Simulation summary

We ran GGA-PBE on the NC–Si–NH–Si(O)–F surface dimer under +1% strain and found that its combined strain and steric hindrance energy is 0.76 eV per dimer and its E_ion is 6.70 eV. When the H2N–Si(μ-O)Si(O)(O)–Br dimer structure subjected to +1% strain is calculated with GGA-PBE, the combined strain and steric hindrance energy is 0.56 eV per dimer and the E_ion is 4.70 eV. We ran GGA-PBE on the dimer configuration F-Si-CH2-Si(O)(O)-F with +1% applied strain and found that its combined strain and steric hindrance energy is 0.44 eV per dimer and its E_ion is 5.22 eV. When the oxygen-bridged silicon dimer terminated by H3CO– (left) and –Cl (right) is calculated with GGA-PBE, the combined strain and steric hindrance energy is 0.11 eV per dimer. When the H2N-Si(CH2)-O-Si-H dimer configuration at ε = +1.5% is calculated with GGA-PBE, the combined strain and steric hindrance energy is 1.01 eV per dimer and the E_ion is 4.00 eV. When the dimer structure H3CO–Si(O)(O)–Si(O)–NH2 at an applied strain of +1.5% is calculated with GGA-PBE, the combined strain and steric hindrance energy is 1.33 eV per dimer and the E_ion is 3.87 eV. When a surface terminated by H2N–Si–CH2–Si(O)–Cl dimers is calculated with GGA-PBE, the combined strain and steric hindrance energy is 1.18 eV per dimer and the E_ion is 4.73 eV. When H–Si–Si(O)–NH2 dimer (strain ε = −0.5%) is calculated with GGA-PBE, the combined strain and steric hindrance energy is 0.83 eV per dimer and the E_ion is 4.01 eV. We ran GGA-PBE on a +0.5% strained surface of H3C–Si–CH2–Si–CH3 dimers and found that its combined strain and steric hindrance energy is 1.26 eV per dimer and its E_ion is 3.78 eV. When the H–Si–CH2–Si–OCH3 surface dimer under +1.5% strain is calculated with GGA-PBE, the combined strain and steric hindrance energy is 0.19 eV per dimer and the E_ion is 3.60 eV. We ran GGA-PBE on the dimer-reconstructed HO–Si(CH2)–O–Si–CCH surface (strain: +2%) and found that its combined strain and steric hindrance energy is 0.90 eV per dimer. We ran GGA-PBE on the F–Si–Si–SH surface dimer and found that its combined strain and steric hindrance energy is 0.09 eV per dimer and its E_ion is 5.42 eV.